Calculated properties

Calculations on Th2Ir2In (Cmmm) with r2SCAN yield a shear modulus of 39 GPa and a Young's modulus of 106 GPa. Calculations on La2Ga2I (P63/mmc) with r²SCAN+rVV10 yield a shear modulus of 37 GPa and a Young's modulus of 91 GPa. Calculations on TiO2 (C2/m) with r²SCAN+U yield a shear modulus of 70 GPa and a Young's modulus of 184 GPa. Experiment gives TiO2 (rutile, P42/mnm) a shear modulus of 111 GPa and a Young's modulus of 290 GPa. With r2SCAN, we obtain for Hf2SnSiO8 (I-42m) a shear modulus of 43.4 GPa and a Young's modulus of 123 GPa.